Computed values

Task: estimate the PBEsol result for BeHgMgTe₃ in Imm2.
Answer: hole mass (harmonic mean over directions) 0.226 m_e, shear modulus (Hill average) 16.55 GPa, Young's modulus (Hill average) 44.20 GPa, Poisson's ratio (Hill average) 0.336 and longitudinal speed of sound in a polycrystal 3.406 km/s

Task: estimate the PBEsol result for Li₂SnMg₂Te₄ in C2/m.
Answer: hole mass (harmonic mean over directions) 0.447 m_e

Task: estimate the r2SCAN+D3(BJ) result for Mg₂CdZnS₄ in I-42m.
Answer: hole mass (harmonic mean over directions) 0.546 m_e

Q: What does r2SCAN+rVV10 give for Na₂Mg₂SbBi in P4mm?
A: The hole mass (harmonic mean over directions) is 0.362 m_e.

Q: What does PBEsol give for HgZn5S3Se3 in P3m1?
A: The hole mass (harmonic mean over directions) is 0.294 m_e, the shear modulus (Hill average) is 27.34 GPa, the Young's modulus (Hill average) is 72.29 GPa, the elastic constant C11 is 109.0 GPa and the elastic constant C12 is 47.61 GPa.

Task: estimate the r2SCAN result for CsRb₃Pb₄Br₁₂ in Pm.
Answer: hole mass (harmonic mean over directions) 1.512 m_e, highest zone-centre vibration of the computed cell 150.8 cm⁻¹ and energy of mixing from CsPbBr3 and RbPbBr3 in the Pnma structure 0.164 meV/atom

Q: What does r2SCAN give for CdZn₅SSe₅ in Cm?
A: The hole mass (harmonic mean over directions) is 0.378 m_e, the shear modulus (Hill average) is 26.54 GPa, the Young's modulus (Hill average) is 69.92 GPa, the Poisson's ratio (Hill average) is 0.317 and the longitudinal speed of sound in a polycrystal is 4.375 km/s.

Task: estimate the LAK result for Rb₂NaAlH₆ in Fm-3m.
Answer: hole mass (harmonic mean over directions) 1.118 m_e

Task: estimate the HSE06 result for CdHg₃SeS₂Te in Cm.
Answer: hole mass (harmonic mean over directions) 0.103 m_e and energy of mixing from CdHg3Se3Te and CdHg3S3Te in the R3m structure 2.583 meV/atom

Q: What does r2SCAN+SOC give for BaLaAgS₃ in Cmcm?
A: The hole mass (harmonic mean over directions) is 0.664 m_e.

Task: estimate the HLE17 result for Al₃PAsSb in Cm (remark: doubtful).
Answer: hole mass (harmonic mean over directions) 0.490 m_e

Q: What does r2SCAN give for BaNb₂O₆ in Pbam (remark: doubtful)?
A: The hole mass (harmonic mean over directions) is 1.882 m_e.

Task: estimate the TM result for Cs₂NaRhCl₆ in Fm-3m.
Answer: hole mass (harmonic mean over directions) 3.249 m_e

Task: estimate the optB88-vdW result for K₂Li₄BiAs in Pmm2.
Answer: hole mass (harmonic mean over directions) 0.209 m_e and highest zone-centre vibration of the computed cell 415.1 cm⁻¹

Task: estimate the TPSS result for YCoH₆ in R-3m.
Answer: hole mass (harmonic mean over directions) 0.385 m_e

Q: What does PBEsol give for RbKPtC₂ in P3m1 (remark: doubtful)?
A: The hole mass (harmonic mean over directions) is 0.453 m_e.

Task: estimate the r2SCAN result for Ca₂CdBi₂ in Cmc2₁.
Answer: hole mass (harmonic mean over directions) 0.102 m_e, shear modulus (Hill average) 19.09 GPa, Young's modulus (Hill average) 47.71 GPa, Poisson's ratio (Hill average) 0.250 and longitudinal speed of sound in a polycrystal 2.981 km/s

Q: What does mBEEF give for RbLiPdF₆ in P312 (remark: doubtful)?
A: The hole mass (harmonic mean over directions) is 7.164 m_e.

Q: What does PBEsol give for BaRaSe₂ in Pmmn (superlattice, 2/2 stacking)?
A: The hole mass (harmonic mean over directions) is 0.451 m_e, the shear modulus (Hill average) is 21.42 GPa, the Young's modulus (Hill average) is 54.27 GPa, the Poisson's ratio (Hill average) is 0.267, the longitudinal speed of sound in a polycrystal is 3.382 km/s and the transverse speed of sound in a polycrystal is 1.907 km/s.

Task: estimate the r2SCAN+D4 result for BaMg₃O₄ in Pm-3m (remark: doubtful).
Answer: hole mass (harmonic mean over directions) 0.632 m_e

Q: What does LDA give for TlGa₃Al₂P₆ in P3m1?
A: The hole mass (harmonic mean over directions) is 0.288 m_e.

Q: What does r2SCAN give for BaSrBi₂O₂S₃ in Cm?
A: The hole mass (harmonic mean over directions) is 0.663 m_e.

Q: What does LDA give for K4SnGeSe2Te2 in Pm?
A: The hole mass (harmonic mean over directions) is 0.346 m_e and the energy of mixing from K2SnSeTe and K2GeSeTe in the P21/m structure is -1.186 meV/atom.

Q: What does TASK give for Zr₂PtS₃Se₃ in P3m1?
A: The hole mass (harmonic mean over directions) is 1.234 m_e.